Calculated properties

crystal, space group, case, method, remark, surface energy per unit area [J/m2]
SrLa3Te4, Pm-3m, (100) surface, DFT-r2SCAN, -, 0.44
Ge1 Hf1 O4, Cmmm, (131) surface plane, DFT-r2SCAN, -, 1.09
F3 N1, P-1, (100) surface plane, r2SCAN+rVV10, -, 0.10
Ca6CBi2, P4/mmm, (110) surface, DFT-r2SCAN, -, 0.73
Ge5 O20 Si2 Sn3, Cmm2, (111) surface plane, DFT-r2SCAN, -, 1.00
In3 Pd3 Pt2, Cmmm, (221) surface plane, DFT-r2SCAN, -, 1.12
Ag1 Zr3, Pm-3m, (311) surface plane, r2SCAN+rVV10, -, 1.92
Mg3PN, Pm-3m, (100) surface, DFT-r2SCAN, may be polar, 1.47
LiBO2, P21/c, (001) surface, DFT-r2SCAN, -, 0.26
Ca1 Mg1 Te2, P-3m1, (10-12) surface plane, r2SCAN+rVV10, -, 0.60
Na3 O15 Si6 Y1, C2/m, (010) surface plane, DFT-r2SCAN, -, 1.75
Ir1 Se5 Tb6, C2/m, (131) surface plane, DFT-r2SCAN, -, 0.75
GdFeO3 perovskite, -, (012) surface plane, DFT-r2SCAN, -, 1.41
PbBi12O20 sillenite, -, (310) surface plane, DFT-r2SCAN, -, 0.58
Ag6 Au1 Li1, P4/mmm, (113) surface plane, DFT-r2SCAN, -, 0.95
Lu3HfPt4Sn4, I-42m, (100) surface, DFT-r2SCAN, -, 1.44
O12 Pb1 V4, Pbcn, (101) surface plane, DFT-r2SCAN, -, 0.15
Po3 Te2, R-3m, (10-11) surface plane, r2SCAN+rVV10, -, 0.34
Mo1 Tc1, P-3m1, (10-13) surface plane, r2SCAN+rVV10, -, 3.36
Pt5HgZn4, P4/mmm, "(001) surface, another cut", DFT-r2SCAN, -, 1.21
tetragonal scheelite BiVO4, -, (114) surface plane, r2SCAN+rVV10, -, 0.70
B1 In1 P2, I-42d, (102) surface plane, r2SCAN+rVV10, -, 1.03
N3 W1 Y1, Pna21, (010) surface plane, DFT-r2SCAN, -, 1.54
Cs1 Cu1 Ge1 Se3, P2221, (100) surface plane, DFT-r2SCAN, may be polar, 0.40
In4AlN5, Cmc21, (310) surface, r2SCAN+rVV10, -, 1.88
Al1 C8 Si7, F-43m, (331) surface plane, DFT-r2SCAN, -, 2.90
Pd6 Y1 Zr1, P4/mmm, (112) surface plane, DFT-r2SCAN, -, 1.71
La4Ge3, I-43d, (411) surface, DFT-r2SCAN, -, 1.05
LiLu2O2(BO3), Pbam, (201) surface, DFT-r2SCAN, -, 0.90
La1 O3, Cmcm, (041) surface plane, DFT-r2SCAN, -, 0.73
stibioclaudetite (SbAsO3), -, (010) surface plane, r2SCAN+D4, -, 0.17
Pd4BH3, Pbam, (210) surface, DFT-r2SCAN, perhaps lowered by a distortion, 0.81